Simulation summary

HSE06 hybrid DFT run on Al2 As2 Ga1 Sb1 (Imm2) finished: computed E_gap = 1.67 eV
r2SCAN meta-GGA run on L21 HfRu2Sn finished: computed E_gap = 0.00 eV
GGA-PBEsol run on Hg2 Pb1 S5 Se1 Zn3 (Cm) finished: computed E_gap = 0.72 eV
HSE06 hybrid DFT run on Ag2 Al2 Ga1 Ni1 Ti3 (Amm2) finished: computed E_gap = 0.00 eV